Within RPBE//r2SCAN+rVV10, the reaction C2H5S* + H2O → EtSH + OH* at a full inhibitor layer of ethanethiol (bound by EtSH → C2H5S* + ½ H2; 6.1 per nm²) on bare W(110) (1.48 nm² cell) (remark: r2SCAN+rVV10 missed its lab check on layers' densities and losses) is found to have a surface reaction barrier starting from the adsorbed state of 1.44 eV, a ΔE_TS (vs. separated reactants) of 1.45 eV, a reaction energy before product desorption, relative to the separated reactants of 1.28 eV, a ΔE_rxn (separated reactants → separated products) of 0.84 eV and a desorption energy of the gaseous by-product of -0.44 eV.
Within r2SCAN+rVV10, the reaction N-H* + Mn(EtCp)2 → N-Mn(EtCp)* + EtCpH (Mn(EtCp)2 = bis(ethylcyclopentadienyl)manganese) on a-Si3N4 with an areal density of 4.3 per nm² for NH2 and 4.3 per nm² for NH (1.16 nm² cell) (remark: this method missed its lab check on barriers; crowded by its periodic images; includes a change of spin, on which the methods differ by about 1 eV; its edge-sharing tetrahedra may be unusually reactive; one patch of a glass that a learned potential made; the slab has a lower form) is found to have a surface reaction barrier starting from the adsorbed state of 0.90 eV.
The reaction Si-H* + MoCl5 → Si-MoCl4* + HCl on Si(110):H with one Si–H bond per top-layer atom (1.25 nm² cell) was studied in r2SCAN+rVV10 (remark: this method missed its lab check on barriers; a spin crossing wasn't calculated), where its surface reaction barrier starting from the adsorbed state equals 1.03 eV and its ΔE_TS (vs. separated reactants) equals 0.54 eV.
Within rev-vdW-DF2//r2SCAN+rVV10, the reaction Mn(iPr-amd)2 → Mn(iPr-amd)* + iPr-amd* (Mn(iPr-amd)2 = bis(N,N'-diisopropylacetamidinato)manganese) on bare TiN(100) (1.78 nm² cell) (remark: r2SCAN+rVV10 missed its lab check on barriers; from a constrained structure, not a true saddle) is found to have a surface reaction barrier starting from the adsorbed state of 0.94 eV and a ΔE_TS (vs. separated reactants) of -1.19 eV.
Within RPBE//r2SCAN+rVV10, the reaction Hf(NMe2)4 → C8H23HfN4* + H* (by C-H scission; Hf(NMe2)4 = tetrakis(dimethylamido)hafnium) on clean TiC (100) facet (1.21 nm² cell) (remark: r2SCAN+rVV10 missed its lab check on barriers) is found to have a surface reaction barrier starting from the adsorbed state of 1.05 eV and a ΔE_TS (vs. separated reactants) of 1.81 eV.
Within rev-vdW-DF2//r2SCAN+rVV10, the reaction [C6H5N]H* + Ru(EtCp)2 → [C6H5N]Ru(EtCp)* + EtCpH (Ru(EtCp)2 = bis(ethylcyclopentadienyl)ruthenium) at a full inhibitor layer of aniline (bound by aniline → C6H6N* + H*; 1.7 per nm²) on clean amorphous HfO2 (1.19 nm² cell) (remark: not checked against measurements; crowded by its periodic images; one patch of a glass that a learned potential made) is found to have a surface reaction barrier starting from the adsorbed state of 3.27 eV.
Within rev-vdW-DF2//r2SCAN+rVV10, the reaction Ge-H* + SiH3Cl → Ge-Cl* + SiH4 on Si0.5Ge0.5(100)-(2×1), with one H on each dimer atom (1.22 nm² cell) (remark: r2SCAN+rVV10 missed its lab check on barriers; one random arrangement of the alloy) is found to have a surface reaction barrier starting from the adsorbed state of 1.41 eV and a ΔE_TS (vs. separated reactants) of 1.14 eV.
The reaction MoO2Br2 → MoO2Br* + Br* on bare cubic TaN(100), distorted (1.54 nm² cell) was studied in rev-vdW-DF2//r2SCAN+rVV10 (remark: r2SCAN+rVV10 missed its lab check on barriers; a structure isn't fully relaxed; its electronic state is in doubt; other bonds change too; the ideal slab's distortion is peculiar to this cell), where its surface reaction barrier starting from the adsorbed state equals 0.48 eV and its ΔE_TS (vs. separated reactants) equals -5.32 eV.
Within r2SCAN+rVV10, the reaction Ru(dmpd)2 → Ru(dmpd)* + dmpd* (Ru(dmpd)2 = bis(2,4-dimethylpentadienyl)ruthenium) on pristine Cu(111) (1.48 nm² cell) (remark: this method missed its lab check on barriers; from a constrained structure, not a true saddle) is found to have a surface reaction barrier starting from the adsorbed state of 1.46 eV and a ΔE_TS (vs. separated reactants) of 0.29 eV.
Within ωB97M-V//r2SCAN+rVV10, the reaction Hf(MeCp)2Me(OMe) → Hf(MeCp)2(OMe)* + Me* (Hf(MeCp)2Me(OMe) = methoxo(methyl)bis(methylcyclopentadienyl)hafnium) on amorphous Al2O3 with 7.2 F per nm² (2.22 nm² cell) (remark: r2SCAN+rVV10 missed its lab check on barriers; a lower path may exist; a structure isn't fully relaxed; one patch of a glass that a learned potential made; the slab has a lower form) is found to have a surface reaction barrier starting from the adsorbed state of 1.85 eV and a ΔE_TS (vs. separated reactants) of -0.53 eV.
The reaction Ir(acac)3 → Ir(acac)2* + acac* (Ir(acac)3 = tris(acetylacetonato)iridium) on pristine Ru(0001) (1.57 nm² cell) was studied in optB88-vdW//r2SCAN+rVV10 (remark: r2SCAN+rVV10 missed its lab check on barriers; crowded by its periodic images; the adsorbed molecule has a nearly broken bond), where its surface reaction barrier starting from the adsorbed state equals 1.21 eV.
Within r2SCAN+rVV10, the reaction O-H* + Ru(C6H6)(chd) → O-Ru(C6H6)(chd·H)* (Ru(C6H6)(chd) = (benzene)(1,3-cyclohexadiene)ruthenium) on hydroxylated monoclinic ZrO2(-111) with 4.5 bridging OH nm⁻² (1.33 nm² cell) (remark: this method missed its lab check on barriers; a lower path may exist; the saddle may be that of another motion) is found to have a surface reaction barrier starting from the adsorbed state of 1.16 eV and a ΔE_TS (vs. separated reactants) of 0.17 eV.
Within optB88-vdW//r2SCAN+rVV10, the reaction Ru(C5H5)* + H2 → RuH* + CpH on AlN(0001), with NH2 on three in four of the top Al atoms and NH3 on the rest, carrying the product of N-H* + RuCp2 → N-Ru(C5H5)* + CpH (1.00 nm² cell) (remark: not checked against measurements; a structure isn't fully relaxed; an approximate top, which may be no true saddle; the polar slab has an unscreened field; the reference surface relaxed to a lower form; the saddle covers only part of the step) is found to have a surface reaction barrier starting from the adsorbed state of 1.67 eV and a ΔE_TS (vs. separated reactants) of 1.57 eV.
The reaction Ru(EtCp)2 → C14H17Ru* + H* (by C-H scission; Ru(EtCp)2 = bis(ethylcyclopentadienyl)ruthenium) at a full inhibitor layer of ethanol (bound by EtOH + OH* → C2H5O* + H2O; 3.4 per nm²), less one molecule per cell, on amorphous MoO3 with an OH density of 4.1 nm⁻², as a model of native Mo oxide (1.46 nm² cell) was studied in r2SCAN+rVV10 (remark: not checked against measurements; from a constrained structure, not a true saddle; its electronic state is in doubt; one patch of a glass that a learned potential made; the adsorbed precursor is ionized, so this holds only at about one per cell), where its surface reaction barrier starting from the adsorbed state equals 1.35 eV.
The reaction Ru(CO)3(tmm·H)* + H2 → RuH(CO)3(tmm·H)* + H* (with that H on an atom that held the fragment) on disordered RuO2 layer on Ru(0001), with 3.8 OH per nm² (a model of ruthenium's native oxide), carrying the product of O-H* + Ru(tmm)(CO)3 → O-Ru(CO)3(tmm·H)* (1.57 nm² cell) was studied in r2SCAN+rVV10 (remark: not checked against measurements; one patch of a glass that a learned potential made; the reference surface relaxed to a lower form), where its surface reaction barrier starting from the adsorbed state equals 1.42 eV, its ΔE_TS (vs. separated reactants) equals 1.30 eV and its reaction energy before product desorption, relative to the separated reactants equals 0.42 eV.
The reaction C5H13O2Si* + H2O → C5H14O3Si + H* at a full inhibitor layer of trimethoxy(propyl)silane (bound by Si(nPr)(OMe)3 → SiC5H13O2* + CH3O*; 1.3 per nm²) on bare C54-TiSi2(001) (1.57 nm² cell) was studied in RPBE//r2SCAN+rVV10 (remark: r2SCAN+rVV10 missed its lab check on layers' densities and losses; a higher saddle may lie on the way; other bonds change too; the slab has a lower form), where its surface reaction barrier starting from the adsorbed state equals 1.22 eV and its ΔE_TS (vs. separated reactants) equals 0.67 eV.